Au2 Mg1 S4 Si1 in Pmn21
functional: r2SCAN
remark: doubtful
hole mass (harmonic mean over directions): 0.692 m_e

Hg1 I3 Sb1 Zn2 in Pm
functional: r2SCAN
hole mass (harmonic mean over directions): 0.209 m_e

F4 Na2 O1 S1 Te1 in Cm
functional: r²SCAN+D4
hole mass (harmonic mean over directions): 3.147 m_e

Br1 Cl1 H2 Na4 O2 in Pm
functional: LDA
remark: doubtful
hole mass (harmonic mean over directions): 1.067 m_e

As1 Cu1 S2 Sc2 in I-4m2
functional: N12
hole mass (harmonic mean over directions): 1.188 m_e
shear modulus (Hill average): 11.26 GPa
Young's modulus (Hill average): 32.00 GPa
elastic constant C11: 97.00 GPa
elastic constant C12: 49.36 GPa

Cd2Hg2S3Te in Pc
functional: r²SCAN+D4
hole mass (harmonic mean over directions): 0.219 m_e
energy of mixing from Hg4S3Te and Cd4S3Te in the Pmn21 structure: 3.494 meV/atom

Br6 Na1 Rb2 Tl1 in R-3
functional: r2SCAN
remark: doubtful
hole mass (harmonic mean over directions): 2.254 m_e

Cl4 I2 Rb2 S1 in I4/mmm
functional: TASK
hole mass (harmonic mean over directions): 0.263 m_e

P4 S1 Sc4 Zn1 in R3m
functional: vdW-DF-C09
hole mass (harmonic mean over directions): 2.371 m_e

CsK4CuO2S in P4/mmm
functional: PBEsol
remark: doubtful
hole mass (harmonic mean over directions): 3.390 m_e

In1 S4 Te1 Tl1 in I-4
functional: r2SCAN
remark: doubtful
hole mass (harmonic mean over directions): 2.021 m_e

As1 Bi1 Li2 O6 in C2
functional: WC
remark: doubtful
hole mass (harmonic mean over directions): 2.541 m_e

Mg1 S2 Se3 Zn4 in R3m
functional: r²SCAN+rVV10
hole mass (harmonic mean over directions): 0.388 m_e

B2 N1 P1 in P-4m2
functional: LDA
hole mass (harmonic mean over directions): 0.279 m_e

Ag2 F6 Sn1 in P-31m
functional: SG4
remark: doubtful
hole mass (harmonic mean over directions): 2.717 m_e

K3Pr2YS6 in C2/m
functional: r2SCAN
hole mass (harmonic mean over directions): 1.090 m_e
largest spin moment on one atom: 1.877 μB

NaTaN2 in I-42d
functional: r2SCAN
hole mass (harmonic mean over directions): 1.449 m_e

Cs2K3NaH4Br2 in Amm2
functional: BEEF-vdW
remark: doubtful
hole mass (harmonic mean over directions): 2.801 m_e

Pt1 Se6 Sn1 Ti1 in P312
functional: r²SCAN+rVV10
hole mass (harmonic mean over directions): 0.592 m_e

Ca4 S3 Se2 Sr2 Te1 in C2
functional: r2SCAN
hole mass (harmonic mean over directions): 0.500 m_e
highest zone-centre vibration of the computed cell: 251.2 cm⁻¹
energy of mixing from Sr2Ca4TeSe5 and Sr2Ca4TeS5 in the C2 structure: 5.639 meV/atom

Cu1 In1 Se3 Zr1 in P21/m
functional: r2SCAN
hole mass (harmonic mean over directions): 0.386 m_e

Ag2ZnSiSe3S in P1
functional: r2SCAN
hole mass (harmonic mean over directions): 0.877 m_e
highest zone-centre vibration of the computed cell: 466.0 cm⁻¹
energy of mixing from Ag2ZnSiSe4 and Ag2ZnSiS4 in the I-4 structure: 2.643 meV/atom

Bi2 Cl1 In1 Se1 Te3 in Cm
functional: MS-PBEl
remark: doubtful
hole mass (harmonic mean over directions): 0.333 m_e

C5 Pb1 Si4 in I-4m2
functional: GFN1-xTB (tight binding)
remark: doubtful
hole mass (harmonic mean over directions): 0.963 m_e